r²SCAN+rVV10 gives TlHgBrF2 (P21/m) an effective electron mass at 6° to the c direction of 0.42 m0, a conduction-band effective mass 6° off the bc-plane normal of 0.66 m0 and a me*[010] of 0.78 m0.
r²SCAN gives BaNi2S3 (P41212) an effective mass of conduction electrons within the a–b plane of 1.7 m0 and an electron effective mass along [001] of 0.84 m0.
r²SCAN predicts that SrYON (Pbcm) has a me*[010] of 0.35 m0, an effective electron mass in the a direction of 0.46 m0 and an electron effective mass along [001] of 0.56 m0.
r²SCAN predicts that SrPuGeO5 (C2/c) has an effective electron mass at 4° to the c direction of 4.2 m0 and a conduction-band effective mass 4° off the bc-plane normal of 9.6 m0.